Task: estimate the r2SCAN+rVV10 result for amorphous SnO₂-ZnO-Ga₂O₃ (molar ratio 75.1:19:5.8) (remark: a learned potential made the glass).
Answer: mass per unit volume 6.367 g cm⁻³, modulus of elasticity in tension 131 GPa, ⟨CN_cation⟩ 5.56, average nearest-neighbor bond length 2.049 Å and formation energy per atom -1.75 eV/atom